Computed values

compound & system & method & remark & result \\
\hline
titanium at the coincidence-lattice interface between Cu(111) and the N-terminated (000$\bar{1}$) face of wurtzite-structure AlN & 0.72 nm² of interface per solute atom, surface cell ratio 13:9, relative rotation 13.9°, residual AlN strain -2.2% / -2.2% & RPBE & not checked against measurements; an idealized interface, with no sites tried inside the AlN & segregation energy from a substitutional site in bulk Cu (negative if bound) (most stable site) -1.79 eV \\
amorphous In-Ga-Zn-O (In:Ga:Zn = 2:1:1) & O atom (bonded to 2 In, 1 Ga and 1 Zn; 2.92 Å from the defect) at interstitial H (charge -1; as H on metal; nearest metals Ga at 1.8 Å, In at 2.0 Å, Zn at 2.5 Å, In at 3.1 Å and Ga at 3.2 Å) & LAK on r2SCAN geometries & such values missed their lab check; a learned potential made the glass; usually not the lowest form at this charge & quadrupole coupling C_Q of ¹⁷O 3.03 MHz \\
one Ru atom on free-standing graphene with a six-atom hole (one ring) whose 6 rim atoms each carry one H & - & r2SCAN+rVV10 & this method missed its lab check; a lower state that displaces an atom of the sheet isn't counted; a site away from the opening is lower & binding energy (at its deepest site, against the free atom, positive if bound) 1.72 eV; energy relative to bulk Ru (at its deepest site) 4.95 eV; energy relative to an adatom on the pristine sheet (at its deepest site) -0.28 eV \\
hydroxylated monoclinic HfO2(-111), with 2.3 terminal OH and 2.3 bridging OH per nm² & C atom (in C6H17HfN2; bonded to 3 H and C; one of 2 alike) of the adsorbed product of the step O-Hf(NEtMe)3* → O-HfH(NEtMe)2* + MeN=CHMe (earlier: Hf(NEtMe)4 binds at O-H and loses NEtMe as HNEtMe), coverage 0.76 per nm² & r2SCAN+rVV10 & the product may have lower forms & bond length C-H 1.09 Å; bond length C-C 1.52 Å; height above the adsorbate-free surface's top heavy atom 3.2 Å \\